We ran PBEsol+U on the (10-10) surface of CmCl3 (P63/m) (6.4 Å film) and found that its highest spin magnetic moment among all atomic sites is 6.731 μ_B.